Calculated properties

compound; symmetry; system; method; result
Zn3GeO4; R3m; -; LAK; theoretical electronic band gap 0.89 eV
TiWO5; Amm2; -0.75% biaxial strain in the (100) plane; MACE-MPA-0 (machine-learned potential); average volume per atom 13.4 Å3/atom